Simulation summary

freestanding (110)-oriented monoclinic ZrO2 (P21/c) thin film with a thickness of 8 cation layers, 2 N substituted for 3 O, 1× per 39 Å² surface cell on each side by r2SCAN+rVV10 (remark: not checked against measurements) → average Bader charge on the cations of cation plane 1, counting inwards from the surface (mean of the two sides) 2.49 e, average Bader charge on the cations of cation plane 2, counting inwards from the surface (mean of the two sides) 2.55 e, average Bader charge on the cations of cation plane 3, counting inwards from the surface (mean of the two sides) 2.64 e, average Bader charge on the cations of cation plane 4, counting inwards from the surface (mean of the two sides) 2.67 e
unsupported ultrathin film of alpha-phase Al2O3 (corundum, R-3c) consisting of 12 cation layers parallel to (10-10), 2 O removed from each face of the 62 Å² slab cell with 2 F added for each one, indexed using cell edges of 4.8, 4.8 and 13.0 Å by r2SCAN+rVV10 (remark: not checked against measurements) → mean cation q_Bader (cation layer 1 from the higher-E_vac face) 2.51 e, mean cation q_Bader (cation layer 2 from the higher-E_vac face) 2.51 e, mean cation q_Bader (cation layer 3 from the higher-E_vac face) 2.52 e, mean cation q_Bader (cation layer 4 from the higher-E_vac face) 2.52 e, mean cation q_Bader (cation layer 5 from the higher-E_vac face) 2.52 e, mean cation q_Bader (cation layer 6 from the higher-E_vac face) 2.52 e
a free-standing (010) film of 10 cation layers cut from β (C2/m) Ga2O3, indexed on a 12.2 × 3.0 × 5.8 Å cell, at +2% biaxial strain, bare by r2SCAN+rVV10 (remark: not checked against measurements) → average Bader charge on the cations of cation plane 1, counting inwards from the surface (mean of the two sides) 1.88 e, average Bader charge on the cations of cation plane 2, counting inwards from the surface (mean of the two sides) 1.91 e, average Bader charge on the cations of cation plane 3, counting inwards from the surface (mean of the two sides) 1.95 e, average Bader charge on the cations of cation plane 4, counting inwards from the surface (mean of the two sides) 1.95 e, average Bader charge on the cations of cation plane 5, counting inwards from the surface (mean of the two sides) 1.95 e
freestanding (010)-oriented monoclinic Hf0.5Zr0.5O2 (P21/c) thin film with a thickness of 6 cation layers, cations ordered in alternating Hf and Zr planes, 4 H2O per surface, in-plane cell area 27 Å² by r2SCAN+rVV10 (remark: not checked against measurements; some molecules are loosely bound and turn easily; sensitive to the arrangement of H) → mean cation q_Bader (cation layer 1 from the higher-E_vac face) 2.68 e, mean cation q_Bader (cation layer 2 from the higher-E_vac face) 2.66 e, mean cation q_Bader (cation layer 3 from the higher-E_vac face) 2.66 e, mean cation q_Bader (cation layer 4 from the higher-E_vac face) 2.66 e, mean cation q_Bader (cation layer 5 from the higher-E_vac face) 2.66 e, mean cation q_Bader (cation layer 6 from the higher-E_vac face) 2.69 e